DFT results

According to ωB97X-D3(BJ), the vapor-phase exchange reaction [V(N(CH3)2)4] + AlH3 → [VH(N(CH3)2)3] + AlH2(N(CH3)2) has a bond length r(V–N) (reactant 1, reacting bond) of 1.85 Å, a Mayer bond order in reactant 1 of the V–N bond involved in the reaction of 0.95, a V Hirshfeld charge (first reactant) of 0.43 e, a length of the reacting Al–H bond in the second reactant of 1.59 Å, a Mayer bond order of the reacting Al-H bond in the second reactant of 0.95 and an aluminum partial charge in reactant 2 (Hirshfeld scheme) of 0.49 e.